compound & case & theory & remark & quadrupole coupling C_Q of ⁷¹Ga [MHz] \\
\hline
amorphous InGaZnO4 (cooled at 3 K/ps) & Ga atom (bonded to 4 O; 3.04 Å from the defect) at interstitial H (charge +1; as a hydroxyl; nearest metals In at 2.3 Å, Zn at 2.4 Å, Zn at 2.4 Å, Ga at 2.7 Å and In at 2.8 Å) & HSE06 on r2SCAN geometries & such values missed their lab check; a learned potential made the glass; includes a lasting rearrangement of the glass & -27.0 \\